formula, symmetry, case, functional, remark, result
MgMn₂SnO₆, No. 146, -, MVS, -, net magnetic moment μ 0.80 μB/atom
Ca₂Au₅Al₂, No. 123, -0.5% (100) biaxial strain, SG4, doubtful, density of states within about 0.2 eV of the Fermi energy 0.411 states/eV per atom